{"compound": "gas-phase dissociative ionization e⁻ + Mo(CO)(PMe3) → Mo(PMe3) + CO⁺ + 2 e⁻", "method": "ωB97M-V//ωB97X-D3(BJ)", "remark": "not checked against measurements; a ground state's spin is unsure", "thermodynamic threshold (T = 0 K) [eV]": 15.61}
{"compound": "gas-phase dissociative ionization e⁻ + SeCl(SMe) → SeCl + SMe⁺ + 2 e⁻", "method": "B2GP-PLYP-D3(BJ)//ωB97X-D3(BJ)", "remark": "not checked against measurements", "thermodynamic threshold (T = 0 K) [eV]": 11.54}
{"compound": "the gas-phase dissociative ionization e⁻ + SnCl2(OH) → SnCl2 + OH⁺ + 2 e⁻", "method": "PBE0-D3(BJ)//ωB97X-D3(BJ)", "remark": "not checked against measurements", "thermodynamic threshold (T = 0 K) [eV]": 14.78}
{"compound": "the gas-phase dissociative ionization e⁻ + SiHI2 → SiI2⁺ + H + 2 e⁻", "method": "CCSD(T)//ωB97X-D3(BJ)", "remark": "not checked against measurements", "thermodynamic threshold (T = 0 K) [eV]": 10.78}
{"compound": "electron-impact cracking of BHI gas to BH⁺ + I + 2e⁻", "method": "r²SCAN-D4//ωB97X-D3(BJ)", "remark": "not checked against measurements", "thermodynamic threshold (T = 0 K) [eV]": 12.73}
{"compound": "the gas-phase ion-pair formation e⁻ + GaMe(nBu) → Ga(nBu)⁺ + CH3⁻ + e⁻", "method": "CCSD(T)//ωB97X-D3(BJ)", "remark": "not checked against measurements", "thermodynamic threshold (T = 0 K) [eV]": 8.67}
{"compound": "electron-impact cracking of SiBr2I2 gas to SiBr2I⁺ + I + 2e⁻", "method": "ωB97M-V//ωB97X-D3(BJ)", "remark": "not checked against measurements", "thermodynamic threshold (T = 0 K) [eV]": 10.30}
{"compound": "dissociative electron attachment to gas-phase Al(SH) giving SH⁻ and Al", "method": "PBE0-D3(BJ)//ωB97X-D3(BJ)", "remark": "not checked against measurements", "thermodynamic threshold (T = 0 K) [eV]": 1.64}
{"compound": "the gas-phase dissociative electron attachment e⁻ + PhNHMe → C6H6N⁻ (SMILES [NH]c1ccccc1) + CH3", "system": "parent molecule: N-methylaniline", "method": "r²SCAN-D4//ωB97X-D3(BJ)", "remark": "not checked against measurements", "thermodynamic threshold (T = 0 K) [eV]": 1.26}
{"compound": "dissociative electron attachment to gas-phase Co(OAc) giving OAc⁻ and Co", "method": "ωB97M-V//ωB97X-D3(BJ)", "remark": "not checked against measurements", "thermodynamic threshold (T = 0 K) [eV]": 0.87}
{"compound": "gas-phase dissociative ionization e⁻ + HfCp(OMe)2 → Hf(OMe)2 + Cp⁺ + 2 e⁻", "method": "B2GP-PLYP-D3(BJ)//ωB97X-D3(BJ)", "remark": "not checked against measurements", "thermodynamic threshold (T = 0 K) [eV]": 12.41}
{"compound": "dissociative attachment process e + ReOF5 → O⁻ + ReF5 in the gas phase", "method": "ωB97M-V//ωB97X-D3(BJ)", "remark": "not checked against measurements; far from the other functionals", "thermodynamic threshold (T = 0 K) [eV]": 3.11}
{"compound": "electron-impact cracking of GeCl3(OH) gas to GeCl2(OH)⁺ + Cl + 2e⁻", "method": "PBE0-D3(BJ)//ωB97X-D3(BJ)", "remark": "not checked against measurements", "thermodynamic threshold (T = 0 K) [eV]": 12.09}
{"compound": "the gas-phase dissociative electron attachment e⁻ + SiMe3(NHSiMe3) → SiMe2(NHSiMe3)⁻ + CH3", "method": "B2GP-PLYP-D3(BJ)//ωB97X-D3(BJ)", "remark": "not checked against measurements", "thermodynamic threshold (T = 0 K) [eV]": 2.91}
{"compound": "gas-phase dissociative ionization e⁻ + GeMeF3 → GeF3 + CH3⁺ + 2 e⁻", "method": "ωB97M-V//ωB97X-D3(BJ)", "remark": "not checked against measurements", "thermodynamic threshold (T = 0 K) [eV]": 13.39}
{"compound": "gas-phase dissociative ionization e⁻ + BCl3(NHMe2) → BCl2(NHMe2)⁺ + Cl + 2 e⁻", "method": "PBE0-D3(BJ)//ωB97X-D3(BJ)", "remark": "not checked against measurements", "thermodynamic threshold (T = 0 K) [eV]": 10.17}
{"compound": "gas-phase dissociative ionization e⁻ + PMe2(OtBu) → PMe2 + OtBu⁺ (rearranged) + 2 e⁻", "method": "r²SCAN-D4//ωB97X-D3(BJ)", "remark": "not checked against measurements", "thermodynamic threshold (T = 0 K) [eV]": 9.30}
{"compound": "gas-phase ion-pair formation e⁻ + WO(OMe) → W(OMe)⁺ + O⁻ + e⁻", "method": "r²SCAN-D4//ωB97X-D3(BJ)", "remark": "not checked against measurements", "thermodynamic threshold (T = 0 K) [eV]": 13.34}
{"compound": "the gas-phase dissociative electron attachment e⁻ + ZrCl(NMe2) → ZrCl + NMe2⁻", "method": "ωB97M-V//ωB97X-D3(BJ)", "remark": "not checked against measurements; a ground state's spin is unsure", "thermodynamic threshold (T = 0 K) [eV]": 3.49}
{"compound": "the gas-phase dissociative electron attachment e⁻ + VO → V⁻ + O", "method": "CCSD(T)//ωB97X-D3(BJ)", "remark": "not checked against measurements; some of this molecule's thresholds have a large triples correction", "thermodynamic threshold (T = 0 K) [eV]": 6.12}
{"compound": "the gas-phase dissociative ionization e⁻ + MoO2F → MoO2⁺ + F + 2 e⁻", "method": "ωB97M-V//ωB97X-D3(BJ)", "remark": "not checked against measurements", "thermodynamic threshold (T = 0 K) [eV]": 14.49}
{"compound": "the gas-phase dissociative electron attachment e⁻ + TiF4(SMe2) → TiF3(SMe2) + F⁻", "method": "r²SCAN-D4//ωB97X-D3(BJ)", "remark": "not checked against measurements", "thermodynamic threshold (T = 0 K) [eV]": 2.55}
{"compound": "dissociative electron ionisation of an isolated CH2=CF molecule into F⁺, neutral CH2C and 2 outgoing electrons", "system": "parent molecule: 1-fluorovinyl radical", "method": "r²SCAN-D4//ωB97X-D3(BJ)", "remark": "not checked against measurements", "thermodynamic threshold (T = 0 K) [eV]": 21.82}
{"compound": "gas-phase dissociative electron attachment e⁻ + TeEtF → TeF + C2H5⁻", "method": "B2GP-PLYP-D3(BJ)//ωB97X-D3(BJ)", "remark": "not checked against measurements", "thermodynamic threshold (T = 0 K) [eV]": 2.53}
{"compound": "gas-phase ion-pair formation e⁻ + AlMe(NMe2) → Al(NMe2)⁺ + CH3⁻ + e⁻", "method": "PBE0-D3(BJ)//ωB97X-D3(BJ)", "remark": "not checked against measurements", "thermodynamic threshold (T = 0 K) [eV]": 9.52}
{"compound": "electron-impact cracking of WF4 gas to WF3⁺ + F + 2e⁻", "method": "B2GP-PLYP-D3(BJ)//ωB97X-D3(BJ)", "remark": "not checked against measurements; a ground state's spin is unsure", "thermodynamic threshold (T = 0 K) [eV]": 13.90}
{"compound": "ionizing electron–WF5(NCO) collision producing WF5 + NCO⁺ + 2e in the gas phase", "method": "B2GP-PLYP-D3(BJ)//ωB97X-D3(BJ)", "remark": "not checked against measurements", "thermodynamic threshold (T = 0 K) [eV]": 15.66}
{"compound": "electron-impact cracking of SnCl(OH)2 gas to Sn(OH)2⁺ + Cl + 2e⁻", "method": "ωB97M-V//ωB97X-D3(BJ)", "remark": "not checked against measurements", "thermodynamic threshold (T = 0 K) [eV]": 11.29}
{"compound": "gas-phase dissociative ionization e⁻ + Si(nPr)Cl2 → Si(nPr)Cl + Cl⁺ + 2 e⁻", "method": "r²SCAN-D4//ωB97X-D3(BJ)", "remark": "not checked against measurements", "thermodynamic threshold (T = 0 K) [eV]": 16.75}
{"compound": "Nb–H bond scission on electron attachment to gas-phase NbH giving Nb⁻ and neutral H", "method": "ωB97M-V//ωB97X-D3(BJ)", "remark": "not checked against measurements; an atom's spin-orbit lowering may be too small", "thermodynamic threshold (T = 0 K) [eV]": 1.96}
{"compound": "dissociative attachment process e + AsO2(OH) → O⁻ + AsO(OH) in the gas phase", "method": "r²SCAN-D4//ωB97X-D3(BJ)", "remark": "not checked against measurements", "thermodynamic threshold (T = 0 K) [eV]": 1.51}
{"compound": "electron-attachment-induced C2H4 loss from gas-phase NiCl2(C2H4) giving NiCl2⁻", "method": "ωB97M-V//ωB97X-D3(BJ)", "remark": "not checked against measurements", "thermodynamic threshold (T = 0 K) [eV]": -2.37}